Calculated properties

Task: estimate the GGA-PBE result for LuSc3(BO3)4 (R32).
Answer: enthalpy of formation -2.96 eV per atom

Task: estimate the GGA-PBE result for Tl3Ag5Te4 (Pm).
Answer: enthalpy of formation -0.14 eV per atom

Q: What does r²SCAN give for La2NiAlI (P-6m2)?
A: The enthalpy of formation is -0.90 eV per atom.

Q: What does HSE give for Rb3Cu3As2 (R-3m)?
A: The enthalpy of formation is -0.37 eV per atom.